DFT results

Compound & Space group & System & Theory & Remark & Change in unrelaxed cleavage energy per Pb atom with respect to the pristine crystal [eV] & Maximum traction under rigid separation (estimated at the r2SCAN peak-traction opening) [GPa] & Relative change in cohesive strength vs. the pure crystal (estimated at the r2SCAN peak-stress separation) [%] \\
\hline
ruthenium metal (Ru) & P6$_{3}$/mmc, hexagonal & cleavage fracture on a (0001) plane decorated with Pb_Ru substitutional defects, Γ_Pb = 3.95 nm⁻² (1 per 4 primitive 2D cells), cell charge q = 0, cleaved between atomic planes spaced by 2.13 Å & RPBE on rescaled r2SCAN geometries & not checked against measurements; may be of another magnetic state & -2.30 & 26.4 & -24.5 \\